{"formula": "TiNb2Ga4", "sg": "I4/mmm", "case": "(101) surface, 8.4 Å film", "xc": "DFT-PBEsol", "electron work function [eV]": 4.5}
{"formula": "Ag3Cu4", "sg": "I4/mmm", "case": "(100) surface, 5.7 Å film", "xc": "DFT-HSE06", "remark": "doubtful: the cells may differ in a second way, such as a distortion that only some of them made, so their differences needn't come from the stated change", "electron work function [eV]": 4.2}
{"formula": "TaW2Mo", "sg": "F-43m", "case": "(110) surface, 6.7 Å film", "xc": "HISS+SOC", "electron work function [eV]": 4.9}
{"formula": "Ca4Se3", "sg": "R-3m", "case": "(10-11) surface plane, t_film = 10.6 Å", "xc": "DFT-HSE06", "electron work function [eV]": 3.8}
{"formula": "Zn3AuPt2Y3", "sg": "P-62m", "case": "(10-10) surface plane, t_film = 12.6 Å", "xc": "DFT-PBEsol", "electron work function [eV]": 3.4}
{"formula": "In5Cu2Sr", "sg": "C2/m", "case": "(001) surface plane, t_film = 4.0 Å", "xc": "DFT-HSE06", "electron work function [eV]": 4.1}
{"formula": "Ta2Ru3Al", "sg": "P4/mmm", "case": "(101) surface, 11.8 Å film", "xc": "DFT-r2SCAN", "electron work function [eV]": 3.7}
{"formula": "Ti5Ge", "sg": "Cmmm", "case": "(100) surface, 5.8 Å film", "xc": "HISS", "electron work function [eV]": 3.9}
{"formula": "titanium monosilicide", "sg": "Cmmm", "case": "(100) surface plane, t_film = 16.2 Å", "xc": "DFT-PBEsol", "electron work function [eV]": 3.9}
{"formula": "HfNAt", "case": "carbon-for-nitrogen substitution (CN) in a sheet, substitution level 1/8", "xc": "DFT-r2SCAN", "remark": "doubtful", "electron work function [eV]": 5.3}
{"formula": "NbCo3", "case": "(0001) film, about 14 Å thick", "xc": "DFT-PBEsol", "electron work function [eV]": 4.9}
{"formula": "InRh2La2", "sg": "P4/mbm", "case": "(100) surface plane, t_film = 7.6 Å", "xc": "DFT-PBEsol", "remark": "doubtful", "electron work function [eV]": 2.4}
{"formula": "CuAl2", "case": "(010)-cut slab, approx. thickness: 8 Å, orientation: {110} (parent cubic basis), substitution: Co for outermost Cu", "xc": "HISS+SOC", "electron work function [eV]": 4.3}
{"formula": "Ag2Te3", "sg": "Immm", "case": "(010) surface plane, t_film = 8.7 Å", "xc": "PBEsol+D3(BJ)", "electron work function [eV]": 4.0}
{"formula": "CuAgCaSi2", "case": "(100)-cut slab, with a thickness of about 8 Å", "xc": "optB88-vdW", "electron work function [eV]": 4.2}
{"formula": "La2CoSi", "sg": "R3m", "case": "(11-20) surface, 8.1 Å film", "xc": "HISS", "electron work function [eV]": 2.9}